slab model of the tetragonal Hf$_{0.5}$Zr$_{0.5}$O$_{2}$ (101) surface (P42/nmc, free-standing, 5 cation layers), indexing cell 3.6 × 3.6 × 5.2 Å, alternate-plane Hf/Zr order, substitution per face: 2 NH for O per 45 Å² by r2SCAN on r2SCAN+rVV10 geometries (remark: not checked against measurements; sensitive to the arrangement of H) => absolute difference in E$_{vac}$ between the top and bottom surfaces 0.04 eV
unsupported (100) nanosheet comprising 6 cationic layers of antipolar Pbca-HfO$_{2}$, orientation given for a 10.0 × 5.2 × 5.0 Å bulk cell, each surface with 1 NH in place of 1 O per 26 Å² by r2SCAN+rVV10 (remark: not checked against measurements; sensitive to the arrangement of H) => absolute difference in E$_{vac}$ between the top and bottom surfaces 0.01 eV, ionization energy shift with respect to the bare film (referenced to the bulk band edge, average of both faces) -0.86 eV
a free-standing (-101) film of 8 cation layers cut from monoclinic (P21/c) ZrO2, with 3 × (O replaced by NH) on each face per 35 Å² cell by HSE06 on r2SCAN+rVV10 geometries (remark: not checked against measurements; sensitive to the arrangement of H) => absolute difference in E$_{vac}$ between the top and bottom surfaces 0.01 eV, ionization energy shift with respect to the bare film (referenced to the bulk band edge, average of both faces) -1.23 eV
unsupported 12-cation-layer slab model of the (10-10) surface of α-Al$_{2}$O$_{3}$ (corundum, R-3c), Miller indices referred to a 4.8 × 4.8 × 13.0 Å cell, 3 H$_{2}$O adsorbed per 62 Å² surface cell on each side by PBEsol on r2SCAN+rVV10 geometries (remark: not checked against measurements; sensitive to the arrangement of H) => absolute difference in E$_{vac}$ between the top and bottom surfaces 0.00 eV
self-supporting (112)-cut sheet of tetragonal anatase (I41/amd) TiO$_{2}$ made up of 6 layers of cations, each surface carrying 1 added HF per 29 Å² by PBEsol on r2SCAN+rVV10 geometries (remark: not checked against measurements; sensitive to the arrangement of H) => absolute difference in E$_{vac}$ between the top and bottom surfaces 0.01 eV